First-principles data

According to PET-OMat-S (machine-learned potential), AuCu2AsTe4 [I-42m, no. 121] has a formation energy per atom of -0.04 eV/atom.
According to PET-OMat-S (machine-learned potential), ZrTaFeAl3 [R3m, no. 160] has a formation energy per atom of -0.38 eV/atom.
At the hybrid DFT (HSE06) level, Ag4TiTe3S [Cm, no. 8] shows a formation energy per atom of -0.44 eV/atom.
According to DFT (r2SCAN), Ti3InB4 [Pmmm, no. 47] has a formation energy per atom of -0.82 eV/atom.